According to r2SCAN, Co6Sn2B in Fm-3m has a shear modulus of 60 GPa and an E of 161 GPa.
At the r²SCAN+rVV10 level, BiCdO3 in R3 shows a shear modulus of 39 GPa and an E of 106 GPa.
At the r2SCAN level, BiSc3Te2 in R-3m shows a shear modulus of 38 GPa and an E of 95 GPa.
At the r2SCAN level, TaFePd6 in P4/mmm shows a shear modulus of 77 GPa and an E of 204 GPa.
According to r2SCAN, MgPt2Al in P4/mmm has a shear modulus of 74 GPa and an E of 193 GPa.
At the r²SCAN+rVV10 level, La3BiO in Pm-3m shows a shear modulus of 29 GPa and an E of 77 GPa.
At the r2SCAN level, Ta5Mo3 in Im-3m shows a shear modulus of 49 GPa and an E of 136 GPa.
At the r2SCAN level, TiNbN2 in Pmmn shows a shear modulus of 171 GPa and an E of 433 GPa.
At the r2SCAN level, Sr2Sc2O5 in C2/m shows a shear modulus of 46 GPa and an E of 118 GPa.
At the r²SCAN+rVV10 level, Ru11IrO48 in C2 shows a shear modulus of 12 GPa and an E of 28 GPa.
According to r2SCAN, CaLa2B10O19 in C2 has a shear modulus of 59 GPa and an E of 152 GPa.
At the r2SCAN level, ZrWSi in Pnma shows a shear modulus of 115 GPa and an E of 288 GPa.
According to r2SCAN, Co4Ga3Ge in R-3m has a shear modulus of 82 GPa and an E of 215 GPa.
At the r2SCAN level, molybdenum diarsenide (MoAs2) in C2/m shows a shear modulus of 95 GPa and an E of 236 GPa.
According to r2SCAN, TaRhGa in P-62m has a shear modulus of 95 GPa and an E of 249 GPa.
At the r2SCAN level, CuSn2As3 in Cc shows a shear modulus of 33 GPa and an E of 83 GPa.
At the r2SCAN level, ZrNbGe in Pnma shows a shear modulus of 90 GPa and an E of 227 GPa.
At the r²SCAN+rVV10 level, digallium pentatelluride (Ga2Te5) in I4/m shows a shear modulus of 21 GPa and an E of 49 GPa.
At the r2SCAN level, BaCu2As2 in I4/mmm shows a shear modulus of 30 GPa and an E of 77 GPa.
At the r²SCAN+rVV10 level, Cd2Ge2SbP3 in C2 shows a shear modulus of 33 GPa and an E of 85 GPa.
At the r2SCAN level, TiZn2Al in P4/mmm shows a shear modulus of 81 GPa and an E of 198 GPa.
According to r2SCAN, Mn6GeSi in P4/mmm has a shear modulus of 93 GPa and an E of 228 GPa.
At the r²SCAN+rVV10 level, SrIn2 in P63/mmc shows a shear modulus of 34 GPa and an E of 79 GPa.
At the r2SCAN level, CdInAlO4 in Cmcm shows a shear modulus of 58 GPa and an E of 155 GPa.